Calculated properties

With rev-vdW-DF2, we obtain for SiH3(NMe2) adsorbed on bare RuAl(110) (coverage 1.00 per nm², intact) (remark: the same calculation in r2SCAN+rVV10 missed its lab check; at best metastable, as a reacted form is lower in r2SCAN+rVV10) an adsorption energy (negative if bound) of -1.02 eV.
Calculations on Bi2CoHf6 (space group #189) (structure optimized with r2SCAN) with r2SCAN + Boltzmann transport with a constant relaxation time (remark: this method missed its lab check on Hall coefficients for a constant mean free path; so anisotropic that a polycrystal's value can lie far from the mean) yield an ordinary weak-field Hall coefficient at 295 K (negative if electron-like) (field along a) of -1.96 ×10⁻¹⁰ m³/C, an ordinary weak-field Hall coefficient at 295 K (negative if electron-like) (field along c) of 35.2 ×10⁻¹⁰ m³/C and an ordinary weak-field Hall coefficient at 295 K (negative if electron-like) (averaged over directions) of 10.4 ×10⁻¹⁰ m³/C.
With DFT (r2SCAN), we obtain for oxygen vacancy with incorporated hydrogen near the interface of amorphous SiO2 on amorphous InGaZnO4, model 2 (at a depth of 3.2 Å in amorphous InGaZnO4 from interface 1) (remark: one site in one model; a nearby site is lower; a lower state of another sort isn't counted; a lower structure may be missing; the passivant doesn't stay bonded at the defect; includes a wider rearrangement of the stack; an unsure charge correction; not checked against measurements) a binding energy (positive if bound) relative to a free H atom (Fermi level at the VBM of amorphous InGaZnO4) of 6.09 eV and a binding energy (positive if bound) relative to a free H atom (Fermi level at mid-gap of amorphous InGaZnO4) of 5.33 eV.
With r2SCAN+rVV10 with HSE06 band edges, we obtain for P_Te in 2H-molybdenum ditelluride (remark: a further charge may be stable; this method missed its lab check) a highest stable charge of 0.00 e and a lowest stable charge of -1 e.
With PBEsol ΔSCF on r2SCAN+rVV10 geometries, we obtain for a Mg atom (bonded to 6 C, and to 2 O of the surface) of intact adsorbed MgCp2 on (-111)-oriented monoclinic HfO2 after surface hydroxylation (2.3 × 10¹⁴ terminal and 2.3 × 10¹⁴ bridging OH groups/cm²) (θ = 0.76 nm⁻²) (remark: not checked against measurements; partly dissociated, with a bond stretched by over 18%) a core-level Mg 2p3/2 binding-energy shift (relative to Mg bonded to 10 C in gaseous MgCp2) of -1.33 eV.
With optB88-vdW//r2SCAN+rVV10, we obtain for the reaction [C4H10N]* + MoO2Cl2 → Cl* + [C4H10N]MoO2Cl at a full inhibitor layer of butylamine (bound by BuNH2 + OH* → C4H10N* + H2O; 3.6 per nm²) on non-crystalline Al2O3 with 7.2 surface OH groups per square nanometer (simulation cell cross-section 1.11 nm²) (remark: not checked against measurements; from a constrained structure, not a true saddle; one patch of a glass that a learned potential made; the slab has a lower form) a transition-state energy (relative to the separated reactants) of 0.55 eV and an activation barrier (from the adsorbed state) of 1.53 eV.
With HSE06 on r2SCAN geometries, we obtain for a Ga atom (bonded to 5 O; 3.72 Å from the defect) at interstitial H (charge -1; as H on metal; nearest metals Ga at 1.5 Å, Ga at 2.9 Å, Ga at 2.9 Å, Ga at 3.0 Å and Ga at 3.0 Å) in non-crystalline Ga2O3 (remark: such values missed their lab check; a learned potential made the glass; usually not the lowest form at this charge; includes a lasting rearrangement of the glass) a quadrupole coupling C_Q of ⁷¹Ga of 13.4 MHz.
With rev-vdW-DF2, we obtain for SiH2CH3 on the Si-terminated (111) surface of NiSi2 a net Bader charge on the adsorbate of 0.17 e, a work function change on adsorption (one adsorbate per 1.15 nm²) of -0.20 eV and a highest harmonic wavenumber of the adsorbate of 3018 cm-1.
Calculations on electron-impact ion-pair formation from gas-phase Ru(O)H2 giving rearranged RuH2⁺ and O⁻ with CCSD(T)//ωB97X-D3(BJ) (remark: not checked against measurements; some of this molecule's thresholds have a large triples correction) yield a thermochemical threshold energy at 0 K of 11.17 eV.
With hybrid DFT (HSE06), we obtain for Al_i in rutile (titanium dioxide) (remark: a lower state may be missing; this method missed its lab check on levels) a zero phonon line (hole capture at charge +2) of 3.13 eV, a relaxation energy (hole capture at charge +2) of 0.91 eV, a mean phonon energy (hole capture at charge +2) of 80 meV, a lower bound on the Huang Rhys factor (hole capture at charge +2) of 11.4, a classical barrier to nonradiative capture (hole capture at charge +2) of 1.35 eV and an emission peak if radiative (hole capture at charge +2) of 2.22 eV.
With PBE0-D3(BJ)//ωB97X-D3(BJ), we obtain for gaseous SiH3Et (name: ethylsilane) (remark: not checked against measurements) a vertical ionization energy of 10.65 eV and an adiabatic ionization energy of 9.60 eV.
With rev-vdW-DF2, we obtain for Si-terminated hexagonal MoSi2(10-11) with adsorbed Mo(PF3)5 a shortest bond from adsorbate Mo to surface Si of 2.82 Å, a longest Mo-P bond length within the adsorbate of 2.39 Å and a longest F-P bond length within the adsorbate of 1.59 Å.